{"formula": "tricarbonyl(1,3-cyclohexadiene)ruthenium adsorbed on Ru(0001), with a full layer of H in fcc hollows", "case": "coverage 0.99 × 10¹⁴ cm⁻², molecular state", "xc": "rev-vdW-DF2", "remark": "not checked against measurements", "E_ads (negative for stable adsorption) [eV]": -0.53}